Calculated properties

Task: estimate the GGA-PBEsol result for TaRbF6 (Fm-3m) (+3% uniaxial strain along [111]).
Answer: mean electronic relative permittivity 1.707, long-wavelength refractive index (mean over directions) 1.306 and birefringence (extraordinary less ordinary index) 0.002

Q: What does GGA-PBEsol give for ZnLiNaSeS (Cm)?
A: The mean electronic relative permittivity is 5.317 and the long-wavelength refractive index (mean over directions) is 2.306.

Task: estimate the r²SCAN result for Ga3Ir3TiHf2Mg3 (Imm2) (+3.6% biaxial strain in the (001) plane, other dimensions held) (remark: doubtful).
Answer: mean electronic relative permittivity 19.63 and long-wavelength refractive index (mean over directions) 4.430

Q: What does r²SCAN give for Cs4HFBr2 (P2/m)?
A: The mean electronic relative permittivity is 2.562 and the long-wavelength refractive index (mean over directions) is 1.601.

Task: estimate the r2SCAN+D3(BJ)-ATM result for Sn2TiSrBa2O9 (P-3m1).
Answer: mean electronic relative permittivity 4.530, long-wavelength refractive index (mean over directions) 2.128 and birefringence (extraordinary less ordinary index) -0.015

Task: estimate the EV93 result for YCsS2O8 (P-3m1).
Answer: mean electronic relative permittivity 2.354, long-wavelength refractive index (mean over directions) 1.534 and birefringence (extraordinary less ordinary index) -0.022

Task: estimate the GGA-PBEsol result for Pb4RbCs3I12 (Pm).
Answer: mean electronic relative permittivity 5.037 and long-wavelength refractive index (mean over directions) 2.244

Q: What does AM05 give for TlSr2IO6 (R3)?
A: The mean electronic relative permittivity is 4.013, the long-wavelength refractive index (mean over directions) is 2.003 and the birefringence (extraordinary less ordinary index) is -0.038.

Task: estimate the r²SCAN result for HfO2 (C2/m).
Answer: mean electronic relative permittivity 3.732 and long-wavelength refractive index (mean over directions) 1.932
Experimentally, HfO2 (phase not stated) has an electronic permittivity of 4 (from refractive index squared) and a refractive index of 2.122 (at 589 nm).

Q: What does LDA give for SbTaO4 (Cmc2_1)?
A: The mean electronic relative permittivity is 5.671 and the long-wavelength refractive index (mean over directions) is 2.381.
As measured, SbTaO4 (stibiotantalite, Pna21) has a refractive index of 2.404 (at 589 nm, middle principal value, natural mineral).

Q: What does GGA-PBEsol give for Zn5HgS4Se2 (P3m1) (remark: doubtful)?
A: The mean electronic relative permittivity is 7.220, the mean lattice thermal conductivity at 300 K is 3.224 W/(m K), the lattice thermal conductivity across the c axis at 300 K is 4.197 W/(m K), the lattice thermal conductivity along the c axis at 300 K is 1.276 W/(m K), the mean lattice thermal conductivity at 300 K with a single isotope of each element is 3.338 W/(m K) and the long-wavelength refractive index (mean over directions) is 2.687.

Q: What does N12 give for AuIrO2 (P63/mmc) (remark: doubtful)?
A: The mean electronic relative permittivity is 12.03 and the long-wavelength refractive index (mean over directions) is 3.468.